crystal & system & functional & remark & result \\
\hline
beta-Si3N4 (0001) surface, 6.0 NH2/nm² + 6.0 NH/nm² & reaction N-H* + ZrCl4 → N-ZrCl3* + HCl (first ligand exchange), 1.50 nm² supercell & HSE06-D3(BJ)//r2SCAN+rVV10 & not checked against measurements; other bonds change too & adsorption energy before reaction, E(adsorbed) − E(separated) -1.81 eV \\
bond-breaking attack by aqueous HF, with H3O⁺ present, on the Y–O bond of the Y-silicate model cluster Y(OH)2(H2O)–OSi(OH)3 & route starting with metal binding of the new group, in 1 M pre-associated etchant with 3 extra explicit solvent waters & PBE0-D3(BJ)/SMD//B3LYP-D4 & this method missed its lab check; includes the metal's uptake of water; the metal may hold too few waters; forms with a further bridge, which can be much lower, were left out & ΔG(separated reactants → reactant complex) at 25 °C -127.7 kJ/mol; ΔG_TS1 relative to the sum of the isolated reactants (Y–F bond making, T = 25 °C) -113.3 kJ/mol; Gibbs free energy at 25 °C of intermediate Int1 (after the metal binds a new ligand other than water, before bond cleavage) referenced to the infinitely separated reactants -156.1 kJ/mol; Gibbs free energy of the second intermediate (bond intact, new non-water ligand on the metal) relative to the separated reactants at 25 °C -118.4 kJ/mol; relative free energy of the product complex (PC) at 25 °C, with the sum of the isolated reactants set to zero -123.5 kJ/mol \\
clean Mo(110) & full inhibitor layer of pyrrole (bound by pyrrole → C4H4N* + ½ H2), 1.54 nm² slab cell, inhibitor loading 4.6 molecules/nm² & r2SCAN+rVV10 & the full layer is unfavourable at 200 °C and 100 Pa & diameter of the largest gap after removing the most weakly bound molecule 1.6 Å; fraction of the surface shadowed by the molecules' van der Waals spheres 0.98; largest pinhole diameter 0.7 Å; mean molecular height above the surface, measured to the topmost atom 3.9 Å \\
gaseous NHiPr⁻ & singlet, anion of: isopropylaminyl radical & ωB97X-D3(BJ) & - & zero-point energy E_ZP 2.854 eV \\
gaseous Os(OH)4 & name: tetrahydroxoosmium & B2GP-PLYP-D3(BJ)//ωB97X-D3(BJ) & not checked against measurements; a ground state's spin is unsure & first vertical ionization energy 8.72 eV; AIE 8.07 eV; VEA 1.87 eV; adiabatic electron affinity 2.38 eV \\
amorphous Ga-Zn oxide (Ga:Zn = 2:1) & Zn atom (with a share of the trapped electrons; neighbours O at 1.83 and 2.14 Å; nearest metal Ga at 2.35 Å; 1.29 Å from the defect) at an O vacancy (charge 0; the missing O was bonded to 1 Ga and 2 Zn; nearest metals Zn at 1.3 Å, Ga at 1.8 Å, Zn at 2.8 Å, Ga at 3.0 Å and Zn at 3.1 Å) & r2SCAN meta-GGA & not checked against measurements; a learned potential made the glass; includes a lasting rearrangement of the glass; with the core hole its sign may differ & Zn 1s binding energy shift without final-state effects, relative to the Zn average in the defect-free film 0.93 eV; initial-state ΔBE(Zn 1s) vs. the same atom without the defect 0.95 eV \\
reaction TiCl3(NH2)(g) + e⁻ → TiCl2(NH2)(g) + Cl⁻(g) & - & CCSD(T)//ωB97X-D3(BJ) & not checked against measurements; some of this molecule's thresholds have a large triples correction & reaction threshold energy from thermochemistry at 0 K 0.59 eV \\
reaction Al(CH3CH(CH2)CH3)2(N(CH3)2)* → Al(CH3CH(CH2)CH3)2* + N(CH3)2* on Al-terminated Al3Ta(110) & - & harmonic transition-state theory on rev-vdW-DF2 & this method missed its lab check on barriers & log10 k_fwd (s⁻¹) at 200 °C 6.1; log10 k_fwd (s⁻¹) at 300 °C 7.4; log10 k_fwd (s⁻¹) at 400 °C 8.4; log₁₀(k_−1/s⁻¹), reverse step, per site with θ = 1 for each reacting adsorbate, T = 300 °C 7.9; log10 of the probability of reaction per surface impingement from the gas at 300 °C 0.0 \\
the reaction Sc(acac)* → Sc(CH3C(O)CHC(CH2)O)* + H* on Al/Sc-terminated Al3Sc(111) & acac: acetylacetonate & harmonic transition-state theory on RPBE//rev-vdW-DF2 & - & log10 k_fwd (s⁻¹) at 200 °C 1.2; log10 k_fwd (s⁻¹) at 300 °C 3.2; log10 k_fwd (s⁻¹) at 400 °C 4.6; log₁₀(k_−1/s⁻¹), reverse step, per site with θ = 1 for each reacting adsorbate, T = 300 °C 6.8 \\
one Pb atom on free-standing monolayer h-BN with a V_B + 3 O complex (single B vacancy, 3 rim atoms replaced by O) & - & HSE06+rVV10 on r2SCAN+rVV10 geometries & not checked against measurements; assumes that the spin changes freely & energy barrier for passing through the monolayer from the landing site 6.17 eV \\
Ru in place of one Si atom 2.7 Å below the Si-terminated hexagonal MoSi2(10-11) surface & - & rev-vdW-DF2 & this method missed its lab check on pure metals & ΔE_sub (Ru from Ru(s), Si to Si(s)) 1.47 eV; segregation energy E_seg with respect to the same type of site at a depth of 4.5 Å (negative if this site is favoured) -0.63 eV \\
BHOC(CF3)(CHC(CF3)(O))(ads) → BOC(CF3)(CHC(CF3)(O))(ads) + H(ads) on Cu(111) & - & harmonic transition-state theory on RPBE//rev-vdW-DF2 & - & log10 k_fwd (s⁻¹) at 200 °C 13.0; log10 k_fwd (s⁻¹) at 300 °C 13.1; log10 k_fwd (s⁻¹) at 400 °C 13.1; log₁₀(k_−1/s⁻¹), reverse step, per site with θ = 1 for each reacting adsorbate, T = 300 °C 5.3 \\
gaseous CuI2 & name: copper diiodide & ωB97X-D3(BJ) & - & harmonic vibrational wavenumber (mode 1 of 4, in increasing order) 4 1/cm; harmonic vibrational wavenumber (mode 2 of 4, in increasing order) 35 1/cm; harmonic vibrational wavenumber (mode 3 of 4, in increasing order) 162 1/cm; harmonic vibrational wavenumber (mode 4 of 4, in increasing order) 354 1/cm \\
Si3N4 on the polar faces of GaN & mean line of the regular Ga atoms inside the GaN in a stack & HSE06 ΔSCF & one small model of the interface & solid-minus-gas difference in gallium 2p binding energy, taken from the top of the GaN valence band for the solid and from the vacuum level for GaCl3 gas -11.12 eV \\
ZrO2:Ce (6.25 cat%) in the monoclinic P21/c phase & coherent with the (001) plane of the polar phase at -3% biaxial strain, in its own most stable orientation, one SQS supercell (Zr30Ce2O64) & HSE06 on r2SCAN+rVV10 geometries & not checked against measurements; the monoclinic phase is strongly distorted & energy relative to the polar orthorhombic Pca2_1 film -42.1 meV per formula unit \\
one He atom on free-standing monolayer h-BN with a six-atom hole (one ring) whose 6 rim atoms each carry one H & - & rev-vdW-DF2 on r2SCAN+rVV10 geometries & r2SCAN+rVV10 missed its lab check on the few such cases measured; partly strain, at r2SCAN+rVV10's lattice constant & permeation transition-state energy relative to the gas phase 0.47 eV; penetration barrier relative to the physisorption minimum 0.49 eV \\